First-principles data

We ran HSE06 on the monoclinic Ba$_2$Cu$_2$HfSe$_5$ (0 1 0) surface (C2/m, monoclinic) (Ba$_2$Cu$_2$HfSe$_5$-terminated, with Ba$_2$Cu$_2$HfSe$_5$ beneath, from the bulk band edges) and found that its ionization potential is 4.3 eV.

When the cubic WRu$_3$ (1 1 1) surface (Pm$\bar{3}$m, cubic) (WRu$_3$-terminated, with WRu$_3$ beneath) is calculated with r²SCAN, the work function is 4.8 eV.

We ran r2SCAN+rVV10 with HSE06 band edges on Hf$_\text{Zr}$ in 1T-zirconium disulfide (optimal growth conditions for forming the defect) and found that its formation energy with Fermi level at valence band top (charge 0) is -0.03 eV.

When As on Sn's site in rutile SnO2 (P42/mnm) is calculated with DD-RSH-CAM, the transition level below conduction band (+1/0) is 0.03 eV.

When S vacancy in WMoS4 (P-3m1) (site 2d at 1/3 2/3 0.44, in the growth that favours it most) is calculated with r2SCAN+rVV10 with HSE06 band edges, the formation energy with Fermi level at valence band top (charge 0) is 1.77 eV, the formation energy with Fermi level at valence band top (charge -1) is 2.68 eV and the formation energy with Fermi level at valence band top (charge -2) is 3.75 eV.

We ran HSE06 on C on B's site next to N on B's site in h-BN (P63/mmc) (remark: some electrons of C_B–N_B(-2) may be the host's own) and found that its transition level above valence band (-1/-2) is 4.87 eV and its transition level below conduction band (-1/-2) is 0.68 eV.

When the tetragonal SrMnSbF (1 1 0) surface (P4/nmm, tetragonal) (terminated by half a plane of MnF, with SrSb beneath) is calculated with r²SCAN, the tensile surface stress averaged over directions is 0.2 N/m.

We ran r²SCAN on a random alloy of Ca$_2$Ge$_{0.375}$Si$_{0.625}$O$_4$ (Pnma, orthorhombic) and found that its mean nearest neighbour distances (Ge–O) is 1.76 Å and its mean nearest neighbour distances (Si–O) is 1.64 Å.

When the F$_\text{O}$–F$_\text{O}$ complex in α-quartz silica (P3$_2$21, trigonal) is calculated with PBE0, the binding energy (positive if they attract) (F_O(+1) + F_O(+1) → F_O–F_O(+2)) is -0.59 eV, the binding energy (positive if they attract) (F_O(-1) + F_O(+1) → F_O–F_O(0)) is 3.02 eV and the binding energy (positive if they attract) (F_O(-1) + F_O(-1) → F_O–F_O(-2)) is -0.82 eV.

When the monoclinic SrP$_7$ (1 0 $\bar{1}$) surface (P2$_1$/c, monoclinic) (Sr-terminated, with P beneath, from the bulk band edges) is calculated with r²SCAN, the ionization potential is 4.1 eV.

We ran r2SCAN+U on the rhombohedral V$_3$MoO$_6$ (10$\bar{1}$1) surface (R3, rhombohedral) (O-terminated, with V, O and V beneath, from the bulk band edges) and found that its electron affinity is 4.0 eV.

When a random alloy of Co$_{0.492}$Au$_{0.508}$ (Fm$\bar{3}$m, cubic) is calculated with r²SCAN, the formation energy is 0.2 eV/atom.

We ran HSE06 on the trigonal ZnMnS$_2$ (11$\bar{2}$0) surface (P3m1, trigonal) (ZnMnS$_2$-terminated, with ZnMnS$_2$ beneath, from the bulk band edges) and found that its electron affinity is 3.3 eV.

We ran DD-RSH-CAM on N on O's site in SrCa3Hf4O12 (Pm) (site 2c at 0.69 0.31 0.66) (remark: further charges may be stable) and found that its transition level above valence band (0/-1) is 3.30 eV and its transition level below conduction band (0/-1) is 4.21 eV.

When O on F's site in ScRhF6 (R-3) (in the growth that favours it most) is calculated with r2SCAN with HSE06 band edges, the formation energy with Fermi level in mid gap is 1.45 eV.

When monoclinic NaReBr$_6$ (C2/m, monoclinic) is calculated with r2SCAN+rVV10, the exfoliation energy is 15.3 meV/Å², the exfoliation energy is 82 meV/atom, the layer states at Fermi level is 0.51 per eV per atom and the layer work function is 6.75 eV.

We ran r2SCAN+rVV10 with HSE06 band edges on Fe$_\text{In}$ in rhombohedral InAlAs$_2$ (R3m, rhombohedral) (optimal growth conditions for forming the defect) and found that its formation energy with Fermi level in mid gap is 0.91 eV.

When the α-gallium fluoride (10$\bar{1}$4) surface (F-terminated, with GaF beneath) is calculated with r²SCAN, the filled surface states above valence top is 1.68 eV and the tensile surface stress averaged over directions is -0.2 N/m.

When the antiperovskite La$_3$InN (1 0 0) surface (LaIn-terminated, with La$_2$N beneath and, on the other side, La$_2$N-terminated, with LaIn beneath) is calculated with r2SCAN+rVV10, the mean surface energy is 1.04 J/m² and the mean tensile surface stress averaged over directions is 1.2 N/m.

We ran r²SCAN on the monoclinic La$_3$BCCl$_3$ (0 0 1) surface (P2$_1$/m, monoclinic) (LaCl-terminated, with Cl beneath) and found that its tensile surface stress averaged over directions is -0.3 N/m.

We ran r²SCAN on the hexagonal Laves phase NbFe$_2$ (10$\bar{1}$0) surface (Nb$_2$Fe-terminated, with 2 Fe beneath) and found that its surface energy is 2.6 J/m2.

When the Nd2US5(001) surface (Pnma) (outermost layer S, subsurface 3 S) is calculated with r²SCAN, the outer atoms move out from slab middle (S) is -0.06 Å.

When Mg on Y's site in Y3BiO7 (P-1) (site 2i at 0.46 0.99 0.25) is calculated with r2SCAN with HSE06 band edges, the unpaired electrons (charge +1) is 0.00, the unpaired electrons (charge 0) is 1 and the unpaired electrons (charge -1) is 0.00.

When the orthorhombic TlAgS (1 0 0) surface (Pnma, orthorhombic) (terminated by half a plane of Tl, with S beneath, from the bulk band edges) is calculated with HSE06, the ionization potential is 4.2 eV.